Simulation summary

the reaction Al(C2H5)(EtCp)* → Al(EtCp)* + C2H5* on Al-terminated NiAl(100)
functional: r2SCAN+rVV10//rev-vdW-DF2
remark: this method puts whole depositions too far uphill; an adsorbate's ring lies on the surface, and has nearly left its metal
reaction energy at infinite separation of the adsorbed species: -0.44 eV

amorphous ZnSnO3, reaction Sn-O + H2O → Sn-OH + H-O of one molecule with one Sn-O bond, at one 2.29 Å bond picked for a low product, with the attacked Sn bonded to 6 O, and the leaving O to 2 Zn and 2 Sn at angles of 97°, 102° and 133° to the bond
functional: transition-state theory on r2SCAN+rVV10
remark: not checked against measurements; a learned potential made the glass; other bonds change too; the search is unsure in glasses with a metal; the attacked bond doesn't fully break; no tunnelling or back reaction
log10 of the reaction rate constant k in s⁻¹ at 400 °C, starting from the molecular precursor state beside the bond: 2.2
log₁₀ k_eff (effective rate per bond in s⁻¹, equilibrium with 1 bar gas, 400 °C): -2.7
log10 of the reaction rate constant k in s⁻¹ at 900 °C, starting from the molecular precursor state beside the bond: 7.0
log₁₀ k_eff (effective rate per bond in s⁻¹, equilibrium with 1 bar gas, 900 °C): 0.6

distorted cubic TaN(100) without adsorbates, N atom (bonded to 2 N, and to Ta of the surface) of intact adsorbed benzotriazole, surface coverage 0.65 nm⁻²
functional: r2SCAN ΔSCF on r2SCAN+rVV10 geometries
remark: not checked against measurements; the thin slab distorts; the surface is metastable, as it has a lower form; the slab is probably too thin, so it may be 0.4 eV off
core-level N 1s binding-energy shift (relative to N bonded to 2 N in gaseous benzotriazole, after adding the adsorbate-free surface's work function): -3.70 eV
initial-state part of the N 1s shift (relative to N bonded to 2 N in gaseous benzotriazole, after adding the adsorbate-free surface's work function): -0.80 eV
final-state (screening) part of the N 1s shift (relative to N bonded to 2 N in gaseous benzotriazole, after adding the adsorbate-free surface's work function): -2.90 eV

cyclo[CCHCHCHCH] adsorbed on Ni-terminated δ-Ni2Si(100) (axes b < a < c) precovered with 15.3 Si per nm², A = 1.05 nm²
functional: rev-vdW-DF2
net charge of the adsorbed species by Bader analysis: -1.30 e
ΔWF on adsorption: -0.29 eV
highest unscaled harmonic adsorbate frequency ω_max: 3127 cm^-1